{"formula": "Ca2RhIn3", "sg": "P63/mmc", "xc": "PBEsol", "remark": "without LO-TO splitting", "maximum zone-center phonon frequency (no LO-TO splitting) [cm-1]": 221}
{"formula": "HfTi3C2N2", "sg": "#99", "xc": "PBEsol", "cell volume per atom [Å³/atom]": 10.2}
{"formula": "GeCu2O4", "sg": "#70", "case": "Pd_{Cu} defect, 1/8 substitution", "xc": "PBEsol", "total spin magnetic moment of the cell [μ_B]": 0.937, "highest spin moment of any atom [μ_B]": 0.575}
{"formula": "Au3VSe4", "sg": "#215", "case": "neutral Vac_{Se} defect, 32-atom simulation cell", "xc": "HSE06", "calculated widest DOS gap near the Fermi level EF [eV]": 0.883, "calculated E_LUMO − E_HOMO [eV]": 0.883}
{"formula": "RuPb3O6", "sg": "Cmc21", "case": "neutral O vacancy (site 1 of 4), 40-atom cell, from the pure elements", "xc": "HSE06", "remark": "doubtful: it includes the strain energy of another functional's geometry", "defect formation energy [eV]": 1.11}
{"formula": "Ta2W3Mo2", "case": "(10-11) film, about 11 Å thick (on the ordered crystal's own axes), with Ti for the outermost Ta", "xc": "HSE06", "WF [eV]": 3.75}
{"formula": "Y2CoNiO6", "sg": "#148", "case": "Mg_{Ni} defect, 1/4 substitution", "xc": "HSE06", "calculated widest DOS gap near the Fermi level EF [eV]": 2.153, "calculated E_LUMO − E_HOMO [eV]": 2.153, "total spin magnetic moment of the cell [μ_B]": 10, "highest spin moment of any atom [μ_B]": 1.664}
{"formula": "beta-Ti3Au", "sg": "Pm-3n", "case": "Pb substituting for Au, 1 in 8", "xc": "LDA", "near-Fermi-level density of states (DOS, window half-width ≈ 0.4 eV) [states/eV per atom]": 1.100}
{"formula": "(100)-oriented In5PAs2Sb2 surface", "sg": "#44", "case": "d_slab = 8.8 Å", "xc": "PBEsol", "calculated lowest direct band-gap energy E_dir [eV]": 0.880}
{"formula": "La2Pd4Ga3Si", "sg": "#21", "case": "neutral Si_{Ga} defect (4-fold site), 30-atom simulation cell", "xc": "BEEF-vdW", "near-Fermi-level density of states (DOS, window half-width ≈ 0.4 eV) [states/eV per atom]": 0.599}
{"formula": "VPt", "sg": "P4/mmm", "case": "(110) surface, 13.2 Å film", "xc": "r²SCAN+SOC", "WF [eV]": 4.75}
{"formula": "MoN", "sg": "P3m1", "case": "Sc substituting for Mo, 1 in 18", "xc": "HSE06", "substitution energy [eV]": -4.01}